Simulation summary

## KNaBa2Br6 in R3, +0.75% biaxial strain in the (0001) plane
LDA results
calculated electronic band gap: 4.10 eV